DFT results

According to r2SCAN+rVV10, the reaction HfCl4 → HfCl3* + Cl* at a full inhibitor layer of pinacolborane (bound by HBpin + H* → BC6H12O2* + H2; 3.3 per nm²), less one molecule per cell, on amorphous HfO2 with 6.7 OH per nm² (1.19 nm² cell) (remark: one patch of a glass that a learned potential made) has a Bader charge on the reacting O atom in the transition state of -1.37 e and a Bader charge on the reacting Cl atom in the transition state of -0.73 e.